crystal, space group, case, method, remark, result
"cleavage of hydrogen from surface-bound CH3CH2CH2CH3, with CH3CH2CH2CH2 and H both staying adsorbed, on Mo3Si(110) terminated by silicon", -, -, rev-vdW-DF2, not checked against measurements, reaction energy with each species adsorbed separately 0.12 eV
zinc-blende GaAs, F-43m, "interstitial Ti, in the lowest form on its migration path", DFT-HSE06, the same calculation in r2SCAN missed its lab check, "relaxation volume ΔV_rel of the +1 charge state, Fermi energy at the valence band edge 12.5 Å³; relaxation volume (charge state +1, electron reservoir at the CBM) 31.3 Å³"
gaseous Ru(O2CH)⁺, -, "triplet, cation of: (formato)ruthenium", ωB97M-V//ωB97X-D3(BJ), "the singlet is spin-contaminated, so the true gap is probably about twice this", ΔE(triplet → singlet) excluding zero-point energy 0.35 eV
gas-phase reaction Hf(CH3O)3Cp + HOSiH2OSiH2OH → Hf(OSiH2OSiH2OH)(CH3O)3 + CpH, -, second reactant: a molecular model of a pair of neighbouring silanols; surface modeled: silica, ωB97X-D3(BJ), -, H-O Mayer bond order (longer reacting bond in the second reactant) 0.93